K$_3$PoF (Pm$\bar{3}$m, cubic) was studied in r2SCAN+rVV10, where its mean Bader basin volume (K) equals 21.6 Å³, its mean Bader basin volume (Po) equals 65.2 Å³ and its mean Bader basin volume (F) equals 17.2 Å³.
RbAuF4 (I4/mcm) was studied in r2SCAN, where its mean Bader basin volume (Rb) equals 25.4 Å³, its mean Bader basin volume (Au) equals 19.0 Å³ and its mean Bader basin volume (F) equals 16.4 Å³.
Within r2SCAN, ZrNiRhZn (I-4m2) is found to have a mean Bader basin volume (Zr) of 12.6 Å³, a mean Bader basin volume (Ni) of 14.3 Å³, a mean Bader basin volume (Rh) of 18.9 Å³ and a mean Bader basin volume (Zn) of 12.9 Å³.
Within r2SCAN, Ac$_2$Ir$_5$B$_4$ (Fmmm, orthorhombic) is found to have a mean Bader basin volume (Ac) of 21.2 Å³, a mean Bader basin volume (Ir) of 18.1 Å³ and a mean Bader basin volume (B) of 8.1 Å³.
Within r2SCAN, chromium monoboride (Pnma, orthorhombic) is found to have a mean Bader basin volume (Cr) of 8.8 Å³ and a mean Bader basin volume (B) of 8.1 Å³.
hafnium disulfide (R$\bar{3}$m, rhombohedral) was studied in r2SCAN+rVV10, where its mean Bader basin volume (Hf) equals 12.0 Å³ and its mean Bader basin volume (S) equals 27.9 Å³.
NaLiMnSe$_2$ (P3m1, trigonal) was studied in r2SCAN, where its mean Bader basin volume (Na) equals 9.8 Å³, its mean Bader basin volume (Li) equals 3.6 Å³, its mean Bader basin volume (Mn) equals 15.4 Å³ and its mean Bader basin volume (Se) equals 40.0 Å³.
Within r2SCAN, Sc5Rh4Ir (P4/mmm) is found to have a mean Bader basin volume (Sc) of 9.9 Å³, a mean Bader basin volume (Rh) of 22.8 Å³ and a mean Bader basin volume (Ir) of 24.4 Å³.
Within r2SCAN+rVV10, Sr$_2$LaSe$_3$ (C2/m, monoclinic) is found to have a mean Bader basin volume (Sr) of 19.4 Å³, a mean Bader basin volume (La) of 23.6 Å³ and a mean Bader basin volume (Se) of 37.9 Å³.
C$_8$H$_4$BrNO$_3$ (Pna2$_1$, orthorhombic) was studied in r2SCAN+rVV10, where its mean Bader basin volume (C) equals 8.6 Å³, its mean Bader basin volume (H) equals 5.2 Å³, its mean Bader basin volume (O) equals 16.4 Å³, its mean Bader basin volume (N) equals 13.5 Å³ and its mean Bader basin volume (Br) equals 35.4 Å³.
Within r2SCAN, Sr$_2$RhPdIn$_4$ (Amm2, orthorhombic) is found to have a mean Bader basin volume (Sr) of 19.8 Å³, a mean Bader basin volume (Rh) of 24.7 Å³, a mean Bader basin volume (Pd) of 24.6 Å³ and a mean Bader basin volume (In) of 26.6 Å³.
C9H12N4O2S (C2/m) was studied in r2SCAN+rVV10, where its mean Bader basin volume (C) equals 8.1 Å³, its mean Bader basin volume (H) equals 6.0 Å³, its mean Bader basin volume (O) equals 16.2 Å³, its mean Bader basin volume (N) equals 14.1 Å³ and its mean Bader basin volume (S) equals 32.1 Å³.